the gas-phase ligand exchange Co(CH2CHCH2)(CO)3 + TiCl4 → CoCl(CO)3 + Ti(CH2CHCH2)Cl3 by r²SCAN-D4//ωB97X-D3(BJ) (remark: not checked against measurements) => transition-state enthalpy at 298 K (relative to the separated reactants, singlet path, step 1 of 2) 93.0 kJ/mol
exchange reaction Co(CH2CHCH2)(CO)3(g) + SiCl4(g) → CoCl(CO)3(g) + SiCl3CH2CHCH2(g) by ωB97M-V//ωB97X-D3(BJ) (remark: not checked against measurements) => transition-state enthalpy at 298 K (relative to the separated reactants, singlet path, step 1 of 2) 156.8 kJ/mol
gas-phase ligand exchange NiCp(NO) + AlCl3 → NiCl(NO) + AlCpCl2 by PW6B95-D3(BJ)//ωB97X-D3(BJ) (remark: not checked against measurements; spin-contaminated; one step's saddle wasn't found in DFT) => transition-state enthalpy at 298 K (relative to the separated reactants, singlet path, step 1 of 2) -34.7 kJ/mol
gas-phase formation of SiH(NH2)3 and HCl from SiHCl(NH2)2 and NH3 by protonolysis by PBE0-D3(BJ)//ωB97X-D3(BJ) (remark: the same calculation in ωB97M-V missed its lab check on activation energies) => transition-state enthalpy at 298 K (relative to the separated reactants, singlet path, step 2 of 2) -1.7 kJ/mol
gas-phase oxidative addition RhCp + PH3 → RhH(PH2)Cp by PW6B95-D3(BJ)//ωB97X-D3(BJ) (remark: the same calculation in ωB97M-V missed its lab check on activation energies; one step's saddle wasn't found in DFT) => transition-state enthalpy at 298 K (relative to the separated reactants, triplet path, step 2 of 2) -110.7 kJ/mol
gas-phase reaction RuCp2 + Si(NH2)(OSiH3)3 → Ru(NH2)Cp + Si(OSiH3)3(cyclo[CHCHCHCHCH]), second reactant: a molecular model of an amino group on oxide; surface modeled: silicon oxynitride by PW6B95-D3(BJ)//ωB97X-D3(BJ) (remark: not checked against measurements; another of the model's groups binds in the highest saddle, which may lie too low) => transition-state enthalpy at 298 K (relative to the separated reactants, singlet path, step 1 of 2) 211.3 kJ/mol
exchange reaction ZrF4(g) + BCl3(g) → ZrClF3(g) + BCl2F(g) by PBE0-D3(BJ)//ωB97X-D3(BJ) (remark: not checked against measurements) => transition-state enthalpy at 298 K (relative to the separated reactants, singlet path, step 2 of 2) -37.4 kJ/mol